First-principles data

compound; symmetry; case; functional; median mean free path Λ of thermal energy carriers [nm]; median group velocity of heat-carrying phonons [km/s]; median lifetime of the phonons responsible for heat conduction [ps]
samarium phosphate; P6_422; at 300 K; DFT-r2SCAN; 29; 3.0; 7.7
YbBr2; Pbcn; at 300 K; r2SCAN+rVV10; 15; 1.2; 12
majindeite (Mo3Mg2O8); -; at 300 K; r2SCAN+U; 78; 4.1; 20
Al2Ca2Se5; P-3m1; at 600 K; r2SCAN+rVV10; 17; 2.1; 7.7
strontium indium sulfide; Cccm; at 600 K; r2SCAN+rVV10; 18; 2.0; 8.3
VSc2CaO6; P1; at 600 K; r2SCAN+U; 17; 4.2; 3.7
SnPt2O6; C2/m; at 600 K; r2SCAN+rVV10; 37; 3.8; 9.7
GdCrTeO6; P-31c; at 300 K; r2SCAN+U; 39; 2.7; 14